{"compound": "HgZn2S2Se (11-20)", "space_group": "P3m1", "system": "9.9 Å film", "method": "HSE06", "EA [eV]": 4.1}
{"compound": "strontium scandium silver telluride (SrScAgTe3)", "space_group": "P2_1/m", "system": "(0 1 0) facet, 8.5 Å film", "method": "HISS+SOC", "EA [eV]": 3.2}
{"compound": "Ga2AsSb (1 0 0)", "space_group": "Pmn2_1", "system": "10.4 Å film", "method": "PBEsol", "EA [eV]": 4.1}
{"compound": "titanium selenide (TiSe2)", "system": "sheet", "method": "HSE06", "EA [eV]": 5.2}
{"compound": "K2MnH6", "space_group": "Fm-3m", "system": "(110) surface, 11.4 Å film", "method": "HSE06", "EA [eV]": 2.2}
{"compound": "Ba2TeH2 (1 0 1)", "space_group": "I4/mmm", "system": "12.4 Å film", "method": "r2SCAN", "EA [eV]": 0.7}
{"compound": "Hg3Se2Te (0 1 0)", "space_group": "Cc", "system": "6.7 Å film", "method": "HSE06", "EA [eV]": 4.2}
{"compound": "Y2OBr2", "space_group": "C2/m", "system": "sheet, 1 layer", "method": "LDA", "EA [eV]": 4.4}
{"compound": "In2B2PAs3", "space_group": "Cm", "system": "(010) surface, 9.3 Å film", "method": "r²SCAN+D3(BJ)-ATM", "EA [eV]": 3.9}
{"compound": "mercury zinc telluride (Hg3Zn2Te5)", "space_group": "C2", "system": "(1 0 0) facet, 20.0 Å film", "method": "vdW-DF3-opt2", "EA [eV]": 4.8}
{"compound": "ScAsSe (0 0 1)", "space_group": "Pnma", "system": "4.5 Å film", "method": "HSE06", "EA [eV]": 4.9}
{"compound": "rubidium lithium tungsten oxide (RbLiWO4)", "space_group": "I-4", "system": "(1 0 0) facet, 11.5 Å film", "method": "PBEsol", "EA [eV]": 2.1}
{"compound": "HgGaTeI", "space_group": "P3m1", "system": "sheet, 1 layer", "method": "r²SCAN+rVV10", "remark": "doubtful", "EA [eV]": 3.7}
{"compound": "lutetium zirconium oxide (Lu2ZrO5)", "system": "(001) film, about 11 Å thick (on the ordered crystal's own axes), with La for the outermost Lu", "method": "MS1", "EA [eV]": 0.7}
{"compound": "potassium lithium indium arsenide (K2LiInAs2)", "space_group": "Cmce", "system": "(1 1 0) facet, 9.9 Å film", "method": "LAK", "EA [eV]": 2.5}
{"compound": "indium gallium arsenide (InGaAs2)", "space_group": "P-4m2", "system": "(1 0 0) facet, 10.4 Å film", "method": "r2SCAN", "EA [eV]": 4.0}
{"compound": "Pb2CdO2Cl2", "space_group": "C2/m", "system": "sheet, 1 layer", "method": "optB88-vdW", "EA [eV]": 2.9}
{"compound": "CsTlZn2Sb2", "space_group": "P-3m1", "system": "(11-20) surface, 11.3 Å film", "method": "LDA", "EA [eV]": 3.2}
{"compound": "Ca2Ge3O8 (1 1 0)", "space_group": "C2/m", "system": "5.1 Å film", "method": "r²SCAN+D3(BJ)-ATM", "EA [eV]": 3.4}
{"compound": "barium selenide (Ba2Se3)", "space_group": "P-1", "system": "(0 1 0) facet, 14.7 Å film", "method": "TASK", "EA [eV]": 1.0}
{"compound": "Cd4S3Te (0 1 0)", "space_group": "Cm", "system": "6.4 Å film", "method": "vdW-DF3-opt1", "EA [eV]": 4.3}
{"compound": "indium titanium oxide (In2Ti2O7)", "space_group": "C2/m", "system": "(1 1 0) facet, 10.4 Å film", "method": "MS-B86bl", "EA [eV]": 3.7}
{"compound": "CsOsNO3 (0 1 0)", "space_group": "Pnma", "system": "10.9 Å film", "method": "PBEsol", "EA [eV]": 4.1}
{"compound": "cesium palladium hydride (Cs2PdH2)", "space_group": "Pnnm", "system": "(0 0 1) facet, 8.1 Å film", "method": "HSE06", "EA [eV]": 1.1}